Computed values

r²SCAN gives the 193Ir nuclear gamma resonance (NGR) spectrum of VFeCoIr (space group Pmmm, orthorhombic) a Mössbauer quadrupole splitting of iridium of -1.69 mm/s, an iridium electric field gradient (Vzz) of -11.0 ×10²¹ V/m² and an iridium electric field gradient (EFG) asymmetry parameter of 0.04.